A neutral C interstitial defect in rutile (TiO$_2$) (24-atom supercell, O-rich conditions) was studied in LDA (remark: doubtful: it includes the strain energy of another functional's geometry), where its formation energy equals 4.64 eV.

A neutral Si-on-S antisite defect in HP3-SiS$_2$ (24-atom supercell, Si-rich conditions) was studied in WC (remark: doubtful: it includes the strain energy of another functional's geometry), where its formation energy equals 2.44 eV.